Calculated properties

At the LDA level, a 2D form of CrCu2Se4 in No. 111 (2-layer stack) shows a valence band maximum below the vacuum level of 5.12 eV.